Calculated properties

alpha-GeTe (space group R3m), N on Te's site by HSE06 → distance between N and its nearest neighbor Ge in the -3 charge state 1.89 Å, displacement of N from the lattice site in charge state -3 1.23 Å